With DFT-r2SCAN, we obtain for orthorhombic La2PdSn (Amm2, No. 38) a Bader partial charge averaged over La sites of 1.39 e, a Bader partial charge averaged over Pd sites of -1.42 e and a Bader partial charge averaged over Sn sites of -1.36 e.
Calculations on SnSbTe2 (P4/mmm) with r2SCAN+rVV10 yield a Bader partial charge averaged over Sn sites of 0.67 e, a Bader partial charge averaged over Sb sites of 0.28 e and a Bader partial charge averaged over Te sites of -0.47 e.